Calculated properties

With r²SCAN, we obtain for a (001)-oriented tetragonal MnSi₂ surface (space group I4/mmm) (film 14.6 angstroms in thickness) (remark: doubtful) an orbital contribution to the magnetic moment of the most magnetic element of 0.005 Bohr magnetons.

With r²SCAN, we obtain for the (001) surface of NiPt (space group I41/amd) (5.7 Å film) (remark: doubtful) an orbital contribution to the magnetic moment of the most magnetic element of 0.034 Bohr magnetons.

Calculations on orthorhombic MnGe₂ (space group Fmmm) with r²SCAN (remark: doubtful) yield an orbital contribution to the magnetic moment of the most magnetic element of 0.013 Bohr magnetons.

Calculations on ZrTiCo2Ni12 (space group I4/mmm) with r²SCAN yield an orbital contribution to the magnetic moment of the most magnetic element of 0.075 Bohr magnetons, a mixing enthalpy with respect to P4/mmm TiCoNi₆ and P4/mmm ZrCoNi₆ of 3.565 meV/atom, a ν_VRH of 0.316, a polycrystalline P-wave velocity of 6.003 km/s, a transverse sound velocity vt of the polycrystalline aggregate of 3.112 km/s and a Debye temperature from elastic constants of 460.4 K.